DFT results

According to r2SCAN+rVV10, the reaction SiH2(NEt2)2 → SiH(NEt2)2* + H* (SiH2(NEt2)2 = bis(diethylamino)silane) at a full inhibitor layer of aniline (bound by aniline → C6H6N* + ½ H2; 2.6 per nm²) on bare Mo(110) (1.54 nm² cell) has a Bader atomic charge of the Mo atom taking part in the reaction, at the transition state of 0.41 e, a Bader atomic charge of the Si atom taking part in the reaction, at the transition state of 2.27 e and a Bader atomic charge of the H atom taking part in the reaction, at the transition state of -0.33 e.